Computed values

wurtzite GaN, Ca_Ga-S_N, charge +1, spin 1/2, about Cs symmetry, nucleus: Ga with 4 N at 1.93 to 1.95 Å, 3.34 Å from the atom with the most spin; PBEsol on HSE06 geometries (remark: the isotropic part lacks core polarization); isotropic hyperfine parameter a(⁶⁹Ga): -13.5 MHz; anisotropic part (A∥ − a_iso)/2 of the ⁶⁹Ga hyperfine interaction: 0.52 MHz
beta-Ga2O3 (space group C2/m), interstitial C, charge +1, spin 1/2, about C1 symmetry, nucleus: Ga with 6 O at 1.92 to 2.07 Å, 2.68 Å from the atom with the most spin; PBEsol on HSE06 geometries (remark: this charge is never the stable one; the isotropic part lacks core polarization); isotropic hyperfine parameter a(⁶⁹Ga): 208 MHz; anisotropic part (A∥ − a_iso)/2 of the ⁶⁹Ga hyperfine interaction: 6.11 MHz
zinc-blende GaAs, Fe_i defect, charge +1, spin 3/2, about C3v symmetry, nucleus: Ga with 4 As at 2.45 to 2.47 Å, 4.75 Å from the atom with the most spin, mean of 3 alike; PBEsol on HSE06 geometries (remark: the isotropic part lacks core polarization); isotropic hyperfine parameter a(⁶⁹Ga): 11.6 MHz; anisotropic part (A∥ − a_iso)/2 of the ⁶⁹Ga hyperfine interaction: 0.94 MHz
3C-GaP, Cd_Ga-O_P, charge -1, spin 1/2, about C3v symmetry, nucleus: Ga with 4 P at 2.36 to 2.38 Å, 4.0 Å from the atom with the most spin, mean of 6 alike; r2SCAN on HSE06 geometries (remark: this charge is never the stable one; probably depends on the cell's size; the isotropic part lacks core polarization; in a test radical the isotropic part was over 25% off the all-electron value); isotropic hyperfine parameter a(⁶⁹Ga): 119 MHz; anisotropic part (A∥ − a_iso)/2 of the ⁶⁹Ga hyperfine interaction: 3.04 MHz